Simulation summary

| compound | symmetry | case | theory | remark | result |
|---|---|---|---|---|---|
| Ta3Ge | P4_2/n | gap: HSE06, wavelength: 193, period: 100, width: 30, height: 150 | Meep, on r2SCAN | - | 193 nm extinction ratio as a wire-grid polarizer 26.0 dB; wire-grid polarizer transmittance at 193 nm 30 % |
| CdZn2WN4 | Pmn2_1 | - | Meep, on r2SCAN with the gap of HSE06 | - | 193 nm extinction ratio as a wire-grid polarizer 36.5 dB; wire-grid polarizer transmittance at 193 nm 22 % |
| orthorhombic ZnSnN2 | Pna21 | - | Meep, on r2SCAN with the gap of HSE06 | - | 193 nm extinction ratio as a wire-grid polarizer 35.2 dB; wire-grid polarizer transmittance at 193 nm 27 % |
| Ga2Al3SeI8Br | P1 | - | Meep, on r2SCAN with the gap of HSE06 | - | 193 nm extinction ratio as a wire-grid polarizer 44.0 dB; wire-grid polarizer transmittance at 193 nm 28 % |
| BaCa6Pd3O12 | C2 | - | Meep, on r2SCAN with the gap of HSE06 | - | 193 nm extinction ratio as a wire-grid polarizer 47.7 dB; wire-grid polarizer transmittance at 193 nm 28 % |
| MgAs2Br2 | R-3m | - | Meep, on r2SCAN with the gap of HSE06 | - | 193 nm extinction ratio as a wire-grid polarizer 25.8 dB; wire-grid polarizer transmittance at 193 nm 29 % |
| CaY4ReIr2AlH24 | R3m | gap: G0W0, wavelength: 193, period: 100, width: 30, height: 150 | Meep, on r2SCAN with the gap of G0W0@r2SCAN | - | 193 nm extinction ratio as a wire-grid polarizer 38.1 dB; wire-grid polarizer transmittance at 193 nm 16 % |
| La2HAsO2 | Cmcm | - | Meep, on r2SCAN+D4 with the gap of HSE06 | - | 193 nm extinction ratio as a wire-grid polarizer 36.9 dB; wire-grid polarizer transmittance at 193 nm 23 % |
| NaCa3Gd4Ti3Ta4NbO28 | P1 | - | Meep, on r2SCAN with the gap of HSE06 | - | 193 nm extinction ratio as a wire-grid polarizer 23.9 dB; wire-grid polarizer transmittance at 193 nm 30 % |
| Mg5ZrTa2N8 | P-1 | gap: own, wavelength: 193, period: 100, width: 30, height: 150 | Meep, on r2SCAN | - | 193 nm extinction ratio as a wire-grid polarizer 35.3 dB; wire-grid polarizer transmittance at 193 nm 29 % |
| zinc blende magnesium telluride | - | - | Meep, on r2SCAN+rVV10 with the gap of HSE06 | - | 193 nm extinction ratio as a wire-grid polarizer 27.8 dB; wire-grid polarizer transmittance at 193 nm 28 % |
| GaVO4 | P-1 | gap: G0W0, wavelength: 193, period: 100, width: 30, height: 150 | Meep, on r2SCAN with the gap of G0W0@r2SCAN | - | 193 nm extinction ratio as a wire-grid polarizer 49.9 dB; wire-grid polarizer transmittance at 193 nm 28 % |
| GaSb3O6 | P21 | - | Meep, on r2SCAN+rVV10 with the gap of HSE06 | - | 193 nm extinction ratio as a wire-grid polarizer 43.4 dB; wire-grid polarizer transmittance at 193 nm 28 % |
| CuNbO3 | R3c | gap: HSE06, wavelength: 193, period: 100, width: 30, height: 150 | an index that was given by hand | with an index that was given by hand | 193 nm extinction ratio as a wire-grid polarizer 59.5 dB; wire-grid polarizer transmittance at 193 nm 28 %; film n at 193 nm 2.21; extinction coefficient k of the film at 193 nm 1.18 |
| Ba2OS | R-3m | - | Meep, on r2SCAN+rVV10 with the gap of HSE06 | - | 193 nm extinction ratio as a wire-grid polarizer 25.9 dB; wire-grid polarizer transmittance at 193 nm 29 % |
| Cu2VTe2 | R-3m | gap: own, wavelength: 193, period: 100, width: 30, height: 150 | Meep, on r2SCAN+rVV10 | - | 193 nm extinction ratio as a wire-grid polarizer 25.2 dB; wire-grid polarizer transmittance at 193 nm 32 % |
| InSb3Te6 | P2_1/m | - | Meep, on r2SCAN+rVV10 with the gap of HSE06 | - | 193 nm extinction ratio as a wire-grid polarizer 13.0 dB; wire-grid polarizer transmittance at 193 nm 25 % |
| lanthanum oxytelluride (La2O2Te) | I4/mmm | gap: G0W0, wavelength: 193, period: 100, width: 30, height: 150 | Meep, on r2SCAN+rVV10 with the gap of G0W0@r2SCAN | - | 193 nm extinction ratio as a wire-grid polarizer 29.5 dB; wire-grid polarizer transmittance at 193 nm 27 % |
| ordered SnTe0.25Se0.75 | Pm | - | Meep, on r2SCAN+rVV10 with the gap of HSE06 | - | 193 nm extinction ratio as a wire-grid polarizer 13.0 dB; wire-grid polarizer transmittance at 193 nm 29 % |
| LiMg5Sn5VN12 | Pc | - | Meep, on r2SCAN with the gap of HSE06 | - | 193 nm extinction ratio as a wire-grid polarizer 39.2 dB; wire-grid polarizer transmittance at 193 nm 26 % |
| wolframite-type gallium orthoniobate | - | - | Meep, on r2SCAN with the gap of HSE06 | - | 193 nm extinction ratio as a wire-grid polarizer 35.6 dB; wire-grid polarizer transmittance at 193 nm 22 % |
| CsTi2SbO6 | P6_3 | - | Meep, on r2SCAN with the gap of HSE06 | - | 193 nm extinction ratio as a wire-grid polarizer 41.8 dB; wire-grid polarizer transmittance at 193 nm 26 % |
| indium mononitride (InN) | P4_2/mnm | - | Meep, on r2SCAN with the gap of HSE06 | - | 193 nm extinction ratio as a wire-grid polarizer 31.8 dB; wire-grid polarizer transmittance at 193 nm 29 % |
| AgCu2TaSe4 | P-42m | gap: HSE06, wavelength: 193, period: 100, width: 30, height: 150 | Meep, on r2SCAN with the gap of HSE06 | - | 193 nm extinction ratio as a wire-grid polarizer 42.0 dB; wire-grid polarizer transmittance at 193 nm 28 % |
| trirhenium nonaiodide (ReI3) | R-3m | - | Meep, on r2SCAN with the gap of HSE06 | - | 193 nm extinction ratio as a wire-grid polarizer 24.5 dB; wire-grid polarizer transmittance at 193 nm 29 % |
| Li4Cu2Te3 | P-3m1 | - | Meep, on r2SCAN+D4 with the gap of HSE06 | - | 193 nm extinction ratio as a wire-grid polarizer 29.7 dB; wire-grid polarizer transmittance at 193 nm 28 % |
| lead hafnium oxide (PbHfO3) | R3c | gap: HSE06, wavelength: 193, period: 100, width: 30, height: 150 | an index that was given by hand | with an index that was given by hand | 193 nm extinction ratio as a wire-grid polarizer 45.3 dB; wire-grid polarizer transmittance at 193 nm 27 %; film n at 193 nm 2.24; extinction coefficient k of the film at 193 nm 1.23 |
| Ni2CrWO8 | Pmmn | - | Meep, on r2SCAN with the gap of HSE06 | - | 193 nm extinction ratio as a wire-grid polarizer 43.3 dB; wire-grid polarizer transmittance at 193 nm 28 % |
| TlGa3Al4I16 | P1 | - | Meep, on r2SCAN with the gap of HSE06 | - | 193 nm extinction ratio as a wire-grid polarizer 51.0 dB; wire-grid polarizer transmittance at 193 nm 28 % |
| strontium gallium sulfide (SrGa2S4) | Fddd | - | Meep, on r2SCAN with the gap of HSE06 | - | 193 nm extinction ratio as a wire-grid polarizer 40.3 dB; wire-grid polarizer transmittance at 193 nm 18 % |
| ordered In0.75Ga0.25N | Pmn2_1 | gap: G0W0, wavelength: 193, period: 100, width: 30, height: 150 | Meep, on r2SCAN with the gap of G0W0@r2SCAN | - | 193 nm extinction ratio as a wire-grid polarizer 45.4 dB; wire-grid polarizer transmittance at 193 nm 27 % |
| Sr2La3Nb3O14 | C2 | - | Meep, on r2SCAN with the gap of HSE06 | - | 193 nm extinction ratio as a wire-grid polarizer 45.2 dB; wire-grid polarizer transmittance at 193 nm 28 % |